Simulation summary

Q: What does r2SCAN meta-GGA give for CaGaSi (I4₁md)?
A: The shortest Ga–Si distance is 2.38 Å and the shortest Ca–Ga distance is 3.19 Å.

Task: estimate the r2SCAN meta-GGA result for Mg₆Ag₂Ga (Immm).
Answer: shortest Mg–Ag distance 2.69 Å, shortest Ag–Ga distance 2.77 Å and shortest Mg–Ga distance 2.90 Å

Q: What does r²SCAN+U give for NaCrU₂O₈ (Cmmm)?
A: The shortest U–O distance is 1.96 Å, the shortest Cr–O distance is 2.01 Å and the shortest Na–O distance is 2.17 Å.

Q: What does r2SCAN meta-GGA give for Ga₆Al₇ (C2/m)?
A: The distance between nearest aluminum atoms is 2.68 Å, the shortest Ga–Al distance is 2.70 Å and the distance between nearest gallium atoms is 2.73 Å.

Q: What does r2SCAN meta-GGA give for CuCrZrS₄ (P2)?
A: The shortest Cu–S distance is 2.34 Å, the shortest Cr–S distance is 2.41 Å and the shortest Zr–S distance is 2.51 Å.

Task: estimate the r2SCAN meta-GGA result for Cu₂ZnO₄ (P3m1).
Answer: shortest Cu–O distance 1.91 Å and shortest Zn–O distance 1.93 Å

Q: What does r2SCAN meta-GGA give for V₃Ni₄P₄ (Pm)?
A: The shortest Ni–P distance is 2.19 Å and the shortest V–P distance is 2.34 Å.

Q: What does r²SCAN+rVV10 give for MgSb₂Se₄ (C2/m)?
A: The shortest Mg–Se distance is 2.71 Å and the shortest Sb–Se distance is 2.74 Å.

Q: What does r2SCAN meta-GGA give for LaNi₈Si₃ (C2/c)?
A: The shortest Ni–Si distance is 2.33 Å, the distance between nearest nickel atoms is 2.36 Å and the shortest La–Ni distance is 2.97 Å.

Task: estimate the r2SCAN meta-GGA result for K₃SnF₇ (Cm).
Answer: shortest Sn–F distance 1.99 Å and shortest K–F distance 2.53 Å

Task: estimate the r2SCAN meta-GGA result for ZrZnIn (Amm2).
Answer: shortest Zn–In distance 2.85 Å, shortest Zr–Zn distance 2.87 Å and shortest Zr–In distance 2.98 Å

Task: estimate the r²SCAN+rVV10 result for Ag₅NpBr₁₂ (P1̄).
Answer: shortest Ag–Br distance 2.60 Å and shortest Np–Br distance 2.77 Å

Task: estimate the r2SCAN meta-GGA result for NbAu₈ (I4/mmm).
Answer: shortest Nb–Au distance 2.84 Å and distance between nearest gold atoms 2.88 Å

Task: estimate the r2SCAN meta-GGA result for Ca₂MnRh₄P₃ (P4̄m2).
Answer: shortest Rh–P distance 2.28 Å, shortest Mn–Rh distance 2.43 Å and shortest Ca–Rh distance 3.07 Å

Q: What does r2SCAN meta-GGA give for Mg6Ga2N (Fm-3m)?
A: The shortest Mg–N distance is 2.11 Å and the shortest Mg–Ga distance is 3.03 Å.

Q: What does r²SCAN+rVV10 give for C₉H₁₁ClCuN₆ (Pmn2₁)?
A: The shortest N–H distance is 1.03 Å, the shortest C–H distance is 1.08 Å, the shortest C–N distance is 1.33 Å, the shortest Cu–N distance is 1.95 Å and the shortest H–Cl distance is 2.19 Å.